Relaxed structures from a DFT study of these cases:
- W on Ga's site with added F near the interface of amorphous HfO2 on amorphous InGaZnO4
- W on Ga's site near the interface of amorphous HfO2 on amorphous InGaZnO4

They can include metastable forms and reference structures, such as a clean host or a free molecule. Learned potentials proposed many of the starting structures, and made any amorphous part.

A periodic cell (FGa19Hf40In20O160WZn20), relaxed in r2SCAN:
261
Lattice="11 0 0 0 11 0 0 0 26.3517" pbc="T T T"
O 7.87 1.042 0.043
O 6.058 8.39 0.093
In 1.733 9.31 0.23
O 5.183 0.082 0.445
O 4.376 5.707 0.434
Ga 0.87 4.348 0.713
O 3.448 8.266 0.667
In 9.522 2.174 0.89
O 10.365 5.592 0.87
Zn 5.25 2.02 0.996
O 0.23 7.959 1.109
O 7.618 9.784 1.526
Zn 6.999 7.521 1.596
O 7.188 5.441 1.701
In 4.855 9.576 1.818
O 0.757 10.299 1.83
In 1.886 1.053 1.902
In 9.703 9.592 1.854
O 0.767 2.858 1.976
O 1.847 5.381 1.973
Zn 7.287 0.605 2.076
O 3.669 2.163 2.178
Ga 9.003 5.528 2.242
In 3.655 6.607 2.217
O 6.655 2.435 2.326
O 8.814 7.481 2.28
Ga 0.672 6.788 2.474
O 9.293 0.832 2.603
O 9.239 3.67 2.637
O 5.38 7.762 2.772
O 3.212 10.459 2.808
Zn 2.962 3.778 2.891
Zn 6.21 4.211 2.925
O 2.002 7.841 3.133
O 4.513 4.898 3.446
O 5.851 10.876 3.388
O 10.471 5.949 3.631
Ga 1.629 9.633 3.567
Zn 4.233 0.947 3.703
Zn 8.167 2.474 3.85
In 0.123 3.865 3.781
O 10.372 9.315 3.919
O 1.243 0.644 4.072
O 7.7 6.029 4.512
In 9.159 7.637 4.515
In 10.218 0.4 4.59
O 2.013 4.029 4.576
In 5.828 7.233 4.746
Ga 6.855 10.421 4.835
O 3.713 6.865 4.936
O 6.764 3.335 4.977
O 7.332 8.698 4.962
O 8.18 0.75 5.165
O 10.203 2.653 5.172
O 3.755 1.757 5.376
O 2.125 9.482 5.417
In 3.678 4.849 5.527
Ga 7.288 4.85 5.869
Zn 5.446 2.205 6.036
In 2.054 0.647 6.078
Ga 3.051 8.06 6.118
O 6.004 0.138 6.321
O 5.679 5.658 6.324
O 9.964 7.567 6.468
O 0.019 10.774 6.496
O 4.807 8.52 6.704
Zn 0.437 8.848 6.756
Ga 10.656 3.101 6.909
Ga 7.786 1.043 7.042
O 0.115 4.819 7.352
O 8.372 4.929 7.362
O 1.866 7.519 7.401
Ga 4.926 10.187 7.476
O 1.023 1.972 7.565
O 3.299 4.609 7.557
Ga 9.788 6.133 7.555
O 6.502 2.31 7.66
Zn 5.687 7.053 7.701
O 3.188 10.768 7.733
O 9.224 2.22 7.751
O 8.532 10.606 7.915
Zn 1.745 5.697 8.055
In 10.427 0.443 8.439
O 7.334 7.334 8.65
In 7.853 3.541 8.918
O 0.676 9.567 8.886
Zn 2.079 2.39 9.06
O 5.78 10.434 9.07
Ga 4.256 4.643 9.192
In 7.669 9.278 9.24
Zn 5.515 1.502 9.325
O 4.598 6.578 9.256
O 10.382 6.625 9.307
Ga 2.449 10.089 9.302
O 3.937 2.799 9.493
O 6.098 4.551 9.959
Ga 10.937 8.297 9.988
O 2.448 5.561 10.078
O 3.658 9.043 10.236
O 2.119 0.568 10.283
O 7.158 2.114 10.26
O 10.009 0.952 10.412
O 9.213 3.965 10.518
In 6.438 6.591 10.492
Ga 3.316 7.22 10.549
O 9.375 8.946 10.649
Ga 9.748 5.684 10.796
O 1.353 2.865 10.856
O 6.562 8.693 11.062
Ga 5.137 10.003 11.129
In 8.109 0.506 11.205
O 5.03 0.858 11.157
O 1.349 7.889 11.204
Zn 0.606 0.875 11.457
In 3.358 1.958 11.519
Ga 1.727 4.509 11.53
O 8.259 6.367 11.635
Zn 6.543 3.215 11.721
O 0.125 5.344 11.967
O 4.597 6.858 11.986
O 3.476 4.041 12.098
In 9.629 3.082 12.394
In 8.351 8.445 12.443
O 0.383 9.984 12.68
F 2.922 9.063 12.849
O 7.784 2.029 12.875
Ga 4.472 5.282 12.918
O 5.268 10.041 13.024
O 6.141 4.46 13.143
W 1.066 8.373 13.061
O 8.299 10.467 13.072
O 10.778 1.552 13.159
O 2.703 1.065 13.287
O 10.5 7.511 13.377
O 2.039 6.634 13.517
Zn 5.502 8.206 13.479
O 1.241 3.808 13.64
Zn 7.778 5.703 13.661
O 9.419 4.513 13.926
O 7.219 7.517 13.861
Zn 10.07 10.836 13.908
Zn 3.767 10.566 14.069
Hf 0.313 5.494 14.151
Hf 1.425 2.006 14.496
Hf 7.308 0.87 14.632
O 4.265 5.482 14.771
O 1.541 8.634 14.889
O 5.558 2.181 15.1
O 4.613 8.224 15.258
Hf 5.669 4.163 15.404
Hf 2.986 7.048 15.385
O 0.541 0.233 15.467
O 8.82 10.835 15.498
O 7.351 5.122 15.605
O 8.342 2.325 15.677
O 5.992 10.789 15.806
O 2.823 2.561 15.887
O 0.018 2.744 15.918
O 1.669 5.526 15.898
O 10.213 5.944 15.851
O 3.246 10.719 15.937
Hf 9.154 4.21 16.177
Hf 9.906 1.128 16.578
Hf 4.446 1.208 16.576
Hf 5.779 8.975 16.776
Hf 1.204 9.733 16.762
O 7.452 7.989 16.953
O 2.333 7.826 17.18
O 10.723 8.22 17.165
O 5.397 4.264 17.34
Hf 1.727 3.352 17.493
Hf 0.529 6.372 17.456
O 10.838 4.314 17.649
O 10.478 10.6 17.83
O 8.277 4.614 17.936
O 4.995 7.348 17.854
O 5.807 1.448 18.058
Hf 6.711 6.077 18.16
Hf 8.977 8.725 18.172
O 9.275 1.963 18.304
O 3.431 2.278 18.288
O 2.256 10.297 18.315
O 5.069 9.883 18.505
O 2.064 5.139 18.575
O 7.929 10.393 18.567
O 0.982 1.998 18.692
Hf 3.491 8.487 19.029
Hf 5.189 3.198 19.166
O 8.071 7.164 19.226
Hf 9.796 3.754 19.31
O 10.546 6.126 19.314
Hf 9.642 0.401 19.66
Hf 2.519 0.842 19.708
O 5.8 5.287 19.705
O 1.617 7.783 19.712
Hf 6.282 0.237 19.758
O 9.936 8.966 19.979
O 6.813 2.49 20.172
O 4.526 1.257 20.381
Hf 1.349 5.772 20.392
O 8.587 4.755 20.52
O 0.495 0.162 20.613
O 4.234 7.58 20.648
O 2.968 9.92 20.607
O 0.373 4.044 20.733
O 9.662 2.189 20.769
O 4.138 3.817 20.796
O 8.077 0.167 20.931
Hf 9.226 6.651 20.934
Hf 0.744 9.121 21.075
O 2.239 2.005 21.396
O 5.962 9.901 21.436
Hf 4.648 5.707 21.6
Hf 7.513 3.523 21.753
O 0.125 7.014 21.76
Hf 0.35 2.244 21.888
O 7.895 7.814 21.864
O 2.522 5.924 21.992
Hf 4.103 2.325 22.329
O 6.494 5.192 22.28
Hf 4.157 9.214 22.259
Hf 7.882 9.765 22.4
O 2.061 8.677 22.604
O 10.065 9.544 22.565
O 4.005 0.21 22.833
O 6.135 2.412 22.874
O 8.934 5.612 22.851
O 5.072 7.373 23.084
O 4.133 4.285 23.213
O 8.687 2.888 23.277
O 0.589 0.812 23.445
O 0.387 3.401 23.523
Hf 1.512 6.955 23.471
Hf 7.23 6.711 23.564
O 8.504 0.096 24.005
O 7.239 8.749 24.111
O 3.249 2.109 24.29
Hf 9.669 4.418 24.369
Hf 10.383 10.413 24.383
O 6.109 0.295 24.545
O 3.947 9.254 24.504
Hf 7.28 1.993 24.594
O 0.072 6.017 24.602
O 2.939 6.334 24.705
Hf 4.11 0.231 24.866
O 5.88 5.822 24.883
O 0.599 8.618 24.881
Hf 1.189 2.055 25.003
Hf 3.996 4.343 25.183
O 8.475 6.333 25.252
Hf 4.573 7.41 25.326
O 8.224 3.6 25.637
O 5.562 3.047 25.712
Hf 7.255 10.021 25.785
O 10.778 0.801 25.911
O 10.736 3.337 25.921
Hf 10.139 7.271 25.881
O 9.289 9.246 25.904
O 2.249 3.688 25.997
O 2.368 0.384 26.097
Zn 6.848 4.843 26.261

A periodic cell (FGa19Hf40In20O160WZn20, charge +1, net moment 1 μB), relaxed in r2SCAN:
261
Lattice="11 0 0 0 11 0 0 0 26.3517" pbc="T T T"
O 7.937 1.011 0.042
O 6.111 8.371 0.068
In 1.781 9.295 0.222
O 4.423 5.69 0.436
O 5.242 0.06 0.452
Ga 0.9 4.341 0.71
O 3.489 8.246 0.674
O 10.389 5.567 0.828
In 9.576 2.147 0.896
Zn 5.288 2.001 0.998
O 0.273 7.933 1.11
O 7.661 9.747 1.518
Zn 7.042 7.497 1.571
O 7.227 5.419 1.687
In 4.894 9.548 1.812
In 9.742 9.559 1.844
O 0.797 10.271 1.827
In 1.921 1.03 1.887
Zn 7.324 0.572 2.048
O 0.809 2.841 1.971
O 1.878 5.372 1.972
O 3.703 2.135 2.163
Ga 9.045 5.498 2.205
In 3.695 6.577 2.22
O 6.696 2.396 2.337
O 8.85 7.446 2.271
Ga 0.714 6.778 2.486
O 9.328 0.801 2.598
O 9.276 3.645 2.619
O 5.426 7.73 2.756
O 3.253 10.439 2.799
Zn 2.975 3.752 2.852
Zn 6.255 4.179 2.888
O 2.045 7.822 3.149
O 4.556 4.832 3.418
O 5.888 10.842 3.363
O 10.506 5.922 3.618
Ga 1.675 9.617 3.55
Zn 4.281 0.929 3.679
Zn 8.208 2.439 3.839
In 0.148 3.839 3.775
O 10.401 9.267 3.911
O 1.274 0.615 4.055
O 7.74 5.97 4.523
In 9.186 7.59 4.501
In 10.244 0.357 4.552
O 2.038 3.985 4.554
In 5.875 7.162 4.714
Ga 6.898 10.367 4.791
O 3.762 6.782 4.88
O 6.822 3.264 5.003
O 7.358 8.645 4.969
O 10.206 2.601 5.136
O 8.213 0.686 5.157
O 3.784 1.747 5.347
O 2.168 9.451 5.407
In 3.727 4.758 5.487
Ga 7.326 4.79 5.878
In 2.084 0.632 6.04
Zn 5.476 2.175 6.012
Ga 3.064 7.977 6.034
O 6.018 0.102 6.258
O 5.699 5.579 6.294
O 0.044 10.712 6.438
O 9.945 7.519 6.485
O 4.807 8.458 6.66
Zn 0.467 8.772 6.679
Ga 10.647 3.025 6.875
Ga 7.773 0.988 7.012
O 0.131 4.739 7.281
O 1.869 7.39 7.284
O 8.389 4.848 7.391
Ga 4.921 10.141 7.368
O 1.026 1.914 7.535
O 3.336 4.454 7.515
Ga 9.817 6.046 7.53
O 6.485 2.233 7.683
O 9.214 2.153 7.729
Zn 5.66 6.973 7.652
O 3.236 10.804 7.709
O 8.524 10.549 7.882
Zn 1.782 5.578 7.951
In 10.447 0.34 8.351
O 7.28 7.201 8.656
O 0.709 9.462 8.763
In 7.862 3.433 8.936
O 5.862 10.35 8.935
Zn 2.084 2.346 9.032
In 7.739 9.124 9.087
Ga 4.273 4.571 9.156
O 4.585 6.471 9.175
Ga 2.417 10.082 9.226
Zn 5.448 1.462 9.315
O 10.409 6.487 9.295
O 3.932 2.762 9.566
Ga 0.018 8.177 9.886
O 6.128 4.482 9.97
O 2.416 5.481 9.979
O 3.643 8.927 9.996
O 2.052 0.546 10.21
O 9.985 0.822 10.274
O 7.071 1.986 10.28
O 9.422 8.869 10.416
In 6.364 6.569 10.525
Ga 3.28 7.121 10.463
O 9.081 3.869 10.681
Ga 5.122 9.874 10.671
O 1.345 2.853 10.822
Ga 9.716 5.585 10.792
O 4.812 0.607 11.046
O 6.582 8.788 11.002
O 1.448 7.911 11.123
In 8.212 0.633 11.29
Zn 0.54 0.948 11.372
Ga 1.703 4.516 11.458
In 3.299 1.93 11.551
O 8.235 6.368 11.557
Zn 6.622 3.359 11.673
O 4.572 6.74 11.816
O 0.136 5.375 11.953
O 3.372 4.04 12.206
In 8.544 8.357 12.273
O 0.531 10.069 12.59
In 9.54 3.211 12.696
F 3.146 9.247 12.788
O 8.523 10.325 12.808
O 7.705 2.043 12.886
O 10.685 1.564 13.031
Ga 4.421 5.314 12.977
W 1.226 8.485 12.996
O 6.137 4.51 13.183
O 10.623 7.649 13.293
O 2.552 1.213 13.355
O 2.163 6.741 13.448
O 5.571 10.753 13.509
O 0.99 3.859 13.799
Zn 7.589 5.886 13.806
O 7.3 7.733 13.757
O 9.283 4.812 13.938
Zn 5.925 8.934 13.928
Zn 9.993 10.893 13.869
Zn 3.702 10.8 14.105
Hf 0.339 5.68 14.169
Hf 6.765 1.056 14.59
Hf 1.183 2.045 14.577
O 4.359 5.57 14.823
O 1.663 8.757 14.811
O 5.04 2.192 15.202
O 8.414 0.146 15.3
Hf 3.161 7.208 15.347
O 0.275 0.224 15.44
O 4.789 8.421 15.418
O 7.532 2.857 15.55
Hf 5.795 4.112 15.49
O 10.287 2.648 15.576
O 7.258 5.46 15.802
O 1.707 5.797 15.794
O 10.23 5.984 15.886
O 3.028 10.802 15.949
O 2.347 2.539 16.126
Hf 9.047 4.301 16.108
O 5.853 10.926 16.1
Hf 9.598 1.052 16.549
Hf 1.236 9.798 16.74
Hf 4.324 1.13 16.8
O 7.557 7.896 16.93
O 10.791 8.249 17.148
Hf 5.999 9.147 17.098
O 2.433 7.943 17.163
O 5.379 4.329 17.387
Hf 0.608 6.407 17.416
O 10.949 4.196 17.529
Hf 1.804 3.352 17.846
O 10.321 10.606 17.773
O 8.344 4.604 17.953
O 5.128 7.525 18.022
O 5.855 1.563 18.139
Hf 6.781 6.102 18.053
Hf 9.011 8.676 18.177
O 9.176 1.926 18.3
O 7.538 10.104 18.36
O 2.118 10.38 18.381
O 3.455 2.249 18.456
O 2.145 5.261 18.583
O 4.833 10.128 18.553
O 0.892 1.973 18.911
Hf 3.495 8.539 19.049
Hf 5.294 3.287 19.228
Hf 9.844 3.713 19.235
O 8.144 7.142 19.238
O 10.583 6.107 19.255
Hf 9.873 0.427 19.684
O 5.867 5.324 19.691
O 1.628 7.824 19.713
Hf 6.319 0.327 19.78
Hf 2.583 0.801 19.866
O 9.997 9.138 19.932
O 6.868 2.522 20.266
Hf 1.377 5.833 20.4
O 4.591 1.268 20.498
O 8.657 4.701 20.479
O 8.188 0.092 20.748
O 0.597 0.181 20.749
O 0.44 4.077 20.681
O 4.252 7.622 20.678
O 2.988 9.919 20.66
O 9.729 2.205 20.772
O 4.169 3.855 20.809
Hf 9.253 6.564 20.918
Hf 0.775 9.121 21.126
O 2.304 2.056 21.47
O 6.035 9.936 21.465
Hf 4.699 5.739 21.574
O 0.136 7.024 21.741
Hf 7.617 3.574 21.818
Hf 0.404 2.317 21.911
O 7.995 7.795 21.863
O 2.558 5.933 21.994
O 6.534 5.226 22.264
Hf 4.221 9.214 22.292
Hf 7.955 9.758 22.346
Hf 4.181 2.359 22.366
O 2.112 8.664 22.629
O 10.14 9.542 22.564
O 8.94 5.511 22.824
O 4.038 0.214 22.863
O 6.217 2.454 22.923
O 5.129 7.384 23.096
O 4.19 4.311 23.221
O 8.796 2.854 23.308
O 0.618 0.851 23.459
O 0.468 3.453 23.541
Hf 1.566 6.939 23.482
Hf 7.27 6.717 23.565
O 8.554 0.104 23.958
O 7.306 8.765 24.071
O 3.328 2.134 24.33
Hf 9.715 4.418 24.405
Hf 10.426 10.429 24.383
O 4.002 9.249 24.521
O 6.161 0.299 24.555
Hf 7.362 1.973 24.598
O 0.105 6.024 24.586
O 2.975 6.327 24.718
Hf 4.165 0.231 24.882
O 5.931 5.821 24.884
O 0.641 8.621 24.884
Hf 1.245 2.052 25.013
Hf 4.035 4.324 25.187
O 8.533 6.339 25.213
Hf 4.615 7.392 25.332
O 5.611 3.056 25.746
O 8.264 3.593 25.65
Hf 7.295 10.002 25.769
O 10.84 0.781 25.928
O 10.779 3.305 25.921
Hf 10.184 7.279 25.868
O 9.331 9.248 25.891
O 2.284 3.694 26.007
O 2.417 0.376 26.099
Zn 6.843 4.79 26.264

A periodic cell (FGa19Hf40In20O160WZn20, charge +2), relaxed in r2SCAN:
261
Lattice="11 0 0 0 11 0 0 0 26.3517" pbc="T T T"
O 7.832 1.048 0.054
O 5.995 8.413 0.129
In 1.685 9.32 0.221
O 4.359 5.69 0.437
O 5.14 0.117 0.454
Ga 0.827 4.354 0.7
O 3.382 8.261 0.683
In 9.494 2.166 0.865
O 10.31 5.592 0.853
Zn 5.183 2.05 1
O 0.162 7.954 1.173
O 7.59 9.785 1.544
Zn 6.91 7.516 1.612
O 7.108 5.441 1.749
In 4.793 9.599 1.8
In 1.858 1.05 1.887
In 9.663 9.582 1.873
O 0.746 10.279 1.869
Zn 7.231 0.626 2.032
O 0.722 2.85 1.967
O 1.769 5.384 1.988
O 3.61 2.19 2.198
Ga 8.952 5.522 2.172
In 3.605 6.571 2.169
O 6.584 2.459 2.336
O 8.691 7.449 2.377
Ga 0.627 6.798 2.548
O 9.247 0.858 2.616
O 9.174 3.678 2.611
O 5.262 7.787 2.804
Zn 2.857 3.796 2.898
O 3.199 10.484 2.854
Zn 6.099 4.221 2.968
O 2.009 7.779 3.245
O 5.802 10.938 3.364
O 4.398 4.885 3.499
O 10.373 5.942 3.647
Ga 1.642 9.619 3.567
Zn 4.211 1.034 3.72
In 0.021 3.857 3.74
Zn 8.094 2.488 3.801
O 10.299 9.308 3.938
O 1.237 0.637 4.091
In 9.03 7.629 4.529
In 10.2 0.405 4.559
O 1.876 4.006 4.593
In 5.711 7.392 4.771
Ga 6.814 10.502 4.799
O 7.37 6.128 4.876
O 6.726 3.342 4.967
O 7.271 8.787 4.963
O 8.165 0.772 5.178
O 10.196 2.644 5.179
O 3.809 6.635 5.289
O 3.735 1.95 5.41
O 2.113 9.439 5.419
In 3.545 4.571 5.641
In 2.039 0.663 6.059
Zn 5.5 2.174 6.066
Ga 7.103 4.761 6.07
Ga 2.963 7.986 6.147
O 5.88 0.167 6.251
O 9.904 7.557 6.428
O 0 10.76 6.481
O 4.76 8.5 6.689
Zn 0.373 8.831 6.685
Ga 10.745 3.14 6.868
Ga 7.902 1.094 7.024
O 5.464 4.991 6.972
O 8.4 4.866 7.36
O 1.777 7.536 7.443
Ga 4.823 10.207 7.394
O 1.084 1.976 7.536
O 0.12 4.836 7.453
Ga 9.757 6.117 7.518
O 9.345 2.215 7.736
O 6.646 2.307 7.654
O 3.022 4.419 7.727
Zn 5.441 6.951 7.668
O 3.096 10.742 7.703
O 8.525 10.662 7.978
Zn 1.703 5.785 8.295
In 10.502 0.475 8.402
O 7.136 7.29 8.527
Zn 2.305 2.823 8.754
Ga 4.735 4.405 8.77
O 0.598 9.594 8.946
O 5.735 10.428 8.949
In 8.084 3.489 8.967
In 7.471 9.235 9.012
O 10.071 6.79 9.234
Zn 5.748 1.381 9.337
O 4.23 2.652 9.282
O 4.567 6.26 9.261
Ga 2.409 9.999 9.281
O 6.359 4.444 9.924
Ga 10.542 8.482 9.918
O 3.728 8.84 9.886
O 7.384 1.963 10.266
O 2.045 5.891 10.293
O 10.198 1.058 10.355
In 6.493 6.516 10.44
O 2.34 0.292 10.521
Ga 3.417 7.097 10.542
O 9.035 9.408 10.498
O 1.62 2.867 10.62
O 9.218 4.139 10.595
Ga 9.908 5.881 10.914
O 6.484 8.735 10.943
Ga 4.956 9.881 11.033
O 5.244 0.703 11.207
In 8.454 0.566 11.307
In 3.558 1.893 11.337
Zn 0.815 1.056 11.355
O 10.958 7.606 11.453
Ga 1.821 4.449 11.565
O 8.292 6.526 11.619
Zn 6.797 3.235 11.69
O 3.681 4.016 11.807
O 4.749 6.743 11.899
F 2.321 8.312 11.854
O 0.083 5.037 12.109
In 8.174 8.558 12.346
In 9.785 3.237 12.44
Ga 4.609 5.155 12.819
O 4.512 9.533 12.786
O 8.004 2.098 12.91
O 0.285 9.844 12.856
O 10.96 1.616 13.056
O 6.303 4.456 13.125
W 0.812 8.152 13.116
O 8.265 10.522 13.077
O 2.916 1.124 13.21
O 1.606 3.802 13.517
Zn 5.425 8.06 13.484
O 1.934 6.546 13.586
Zn 7.857 5.807 13.714
O 10.464 7.295 13.878
O 7.201 7.599 13.854
Zn 10.224 10.971 13.957
O 9.42 4.566 14.05
Zn 3.587 10.467 14.083
Hf 0.415 5.264 14.333
Hf 1.659 2.023 14.438
O 4.292 5.495 14.631
Hf 7.513 1.016 14.729
O 1.777 8.727 14.748
O 5.764 2.269 15.131
O 4.653 8.181 15.304
Hf 5.677 4.244 15.425
Hf 3.006 7.046 15.359
O 9.086 0.029 15.5
O 0.753 0.348 15.487
O 0.243 2.989 15.711
O 7.335 5.246 15.673
O 6.145 10.823 15.725
O 8.541 2.425 15.794
O 3.038 2.635 15.823
O 1.789 5.431 16.003
O 10.325 5.926 16.003
O 3.403 10.739 15.961
Hf 9.121 4.329 16.259
Hf 4.571 1.262 16.531
Hf 10.22 1.324 16.68
Hf 1.227 9.722 16.727
Hf 5.805 9.042 16.763
O 7.47 8.041 16.932
O 2.351 7.801 17.14
O 10.785 8.226 17.155
O 5.361 4.315 17.343
Hf 1.824 3.423 17.392
Hf 0.602 6.385 17.548
O 10.856 4.216 17.724
O 10.476 10.592 17.786
O 5.025 7.398 17.881
O 8.239 4.636 18.016
O 5.839 1.485 18.054
Hf 9.007 8.751 18.128
O 1.013 1.796 18.205
Hf 6.699 6.13 18.19
O 3.437 2.334 18.291
O 2.272 10.215 18.288
O 9.298 1.949 18.358
O 5.074 9.918 18.495
O 2.091 5.141 18.629
O 7.92 10.382 18.575
Hf 3.507 8.478 19.014
Hf 5.183 3.231 19.171
O 8.087 7.2 19.217
O 10.543 6.108 19.335
Hf 9.752 3.759 19.358
Hf 2.508 0.825 19.616
Hf 9.604 0.368 19.657
O 5.791 5.313 19.726
O 1.617 7.75 19.678
Hf 6.265 0.243 19.762
O 9.95 8.979 19.958
O 6.803 2.511 20.18
O 4.51 1.256 20.351
Hf 1.335 5.737 20.429
O 0.506 0.183 20.533
O 8.588 4.785 20.594
O 2.946 9.928 20.582
O 0.391 3.982 20.698
O 4.221 7.6 20.665
O 9.658 2.162 20.796
O 4.132 3.83 20.801
O 8.044 0.17 20.938
Hf 9.211 6.695 20.944
Hf 0.765 9.128 21.027
O 2.219 1.997 21.3
O 5.931 9.917 21.446
Hf 4.63 5.723 21.611
Hf 7.457 3.543 21.768
O 0.12 7.023 21.759
Hf 0.345 2.206 21.883
O 7.859 7.837 21.872
O 2.509 5.937 22.017
Hf 4.062 2.32 22.303
O 6.465 5.213 22.31
Hf 4.13 9.223 22.253
Hf 7.84 9.785 22.411
O 10.037 9.57 22.55
O 2.035 8.695 22.594
O 3.969 0.221 22.828
O 6.085 2.41 22.881
O 8.922 5.672 22.895
O 5.034 7.393 23.105
O 4.098 4.286 23.208
O 8.628 2.917 23.292
O 0.589 0.794 23.445
O 0.344 3.384 23.513
Hf 1.486 6.976 23.475
Hf 7.214 6.729 23.584
O 8.475 0.107 24.022
O 7.208 8.758 24.135
O 3.204 2.119 24.279
Hf 9.636 4.425 24.37
Hf 10.354 10.415 24.368
O 3.906 9.269 24.517
O 6.079 0.293 24.553
Hf 7.231 2.009 24.6
O 0.057 6.017 24.611
O 2.908 6.341 24.722
Hf 4.079 0.245 24.859
O 5.855 5.841 24.896
O 0.574 8.619 24.89
Hf 1.157 2.064 24.996
Hf 3.953 4.344 25.167
O 8.442 6.366 25.294
Hf 4.54 7.422 25.309
O 5.522 3.054 25.711
O 8.188 3.613 25.659
Hf 7.234 10.024 25.793
O 10.755 0.802 25.915
O 10.705 3.343 25.915
Hf 10.12 7.274 25.881
O 9.271 9.254 25.924
O 2.216 3.69 26.005
O 2.341 0.387 26.114
Zn 6.784 4.833 26.286
